La2SrP (11-20) surface (R3m, #160), 4.1 Å slab / HISS (remark: doubtful: it includes the strain energy of another functional's geometry) / surface formation energy: 0.73 J/m²
BiSnIn3 (P-1, #2), antimony at the tin position, 1 of 6 replaced / DFT-PBEsol / density of states within about 0.4 eV of the Fermi energy: 0.458 states/eV per atom